{"formula": "reactant adduct in the vapor-phase protolysis step WOCl4 + CH3SH → WO(CH3S)Cl3 + HCl", "case": "spin-zero state", "xc": "ωB97X-D3(BJ)", "length of the W–Cl bond that is cleaved in the reaction [Å]": 2.30, "MBO(W–Cl) for the bond broken during the reaction": 1.06, "length of the H–S bond that is cleaved in the reaction [Å]": 1.34, "MBO(H–S) for the bond broken during the reaction": 0.95, "W–S separation for the bond created by the reaction [Å]": 2.81, "tungsten-sulfur bond order from Mayer analysis for the bond that the reaction forms": 0.41}
{"formula": "AlN", "case": "C_{N}-Mg_{Al} complex, charge -1, spin 1/2, about C3v symmetry, nucleus: Al with 4 N at 1.88 to 1.90 Å, 4.25 Å from the atom with the most spin, mean of 6 alike", "xc": "r2SCAN on HSE06 geometries", "²⁷Al nuclear quadrupole coupling constant (NQCC) [MHz]": 1.81, "N↑ − N↓ in the atom's Voronoi cell [electrons]": 0.002}